Computed values

crystal  space group  system  method  result
orthorhombic AlNbO₄  Cmc2₁, orthorhombic  -  r²SCAN  calculated band gap 3.50 eV
orthorhombic WVC₂  Pmm2, orthorhombic  B-for-C substitution (next to 4 V and 2 W), B doping level: 6.25%  GGA-PBE  density of states within about 0.4 eV of the Fermi level 0.674 states/eV per atom